DFT results

Pd3Be (space group Cmcm), (100) top surface, current along [001], single crystal with fully diffuse surfaces by r2SCAN + a Boltzmann size-effect model (remark: not checked against measurements; its bulk resistivity comes from a calculation that missed its lab check) → thin-film resistivity at 295 K and 5 nm thickness 27.9 μΩ cm, thin-film resistivity at 295 K and 10 nm thickness 17.7 μΩ cm, thin-film resistivity at 295 K and 20 nm thickness 12.4 μΩ cm
Au$_2$Ca (space group Imma), J ∥ [1$\bar{1}$1] on (110), single crystal, Fuchs-Sondheimer-type diffuse surfaces with p = 0 by r2SCAN + a Boltzmann size-effect model (remark: not checked against measurements; its bulk resistivity comes from a calculation that missed its lab check) → thin-film resistivity at 295 K and 5 nm thickness 34.2 μΩ cm, thin-film resistivity at 295 K and 10 nm thickness 24.1 μΩ cm, thin-film resistivity at 295 K and 20 nm thickness 18.8 μΩ cm
Nb$_3$B$_4$ (space group Immm), J ∥ [100] on (011), single crystal, Fuchs-Sondheimer-type diffuse surfaces with p = 0 by r2SCAN + a Boltzmann size-effect model (remark: not checked against measurements; its bulk resistivity comes from a calculation that missed its lab check) → thin-film resistivity at 295 K and 5 nm thickness 17.8 μΩ cm, thin-film resistivity at 295 K and 10 nm thickness 12.8 μΩ cm, thin-film resistivity at 295 K and 20 nm thickness 10.2 μΩ cm
CdPt$_2$Ca$_2$ (space group Immm), J ∥ [11$\bar{1}$] on (101), single crystal, Fuchs-Sondheimer-type diffuse surfaces with p = 0 by r2SCAN + a Boltzmann size-effect model (remark: not checked against measurements; its bulk resistivity comes from a calculation that missed its lab check) → thin-film resistivity at 295 K and 5 nm thickness 31.3 μΩ cm, thin-film resistivity at 295 K and 10 nm thickness 22.0 μΩ cm, thin-film resistivity at 295 K and 20 nm thickness 16.9 μΩ cm
IrTa (space group Pmma), Fuchs–Sondheimer p = 0, no grain-boundary scattering, averaged over orientations by PBEsol + a Boltzmann size-effect model (remark: not checked against measurements; its bulk resistivity comes from a calculation that missed its lab check; the lattice has imaginary phonons at 295 K in one or more functionals) → thin-film resistivity at 295 K and 5 nm thickness 42.0 μΩ cm, thin-film resistivity at 295 K and 10 nm thickness 36.8 μΩ cm, thin-film resistivity at 295 K and 20 nm thickness 34.3 μΩ cm, thin-film resistivity at 295 K and 50 nm thickness 32.9 μΩ cm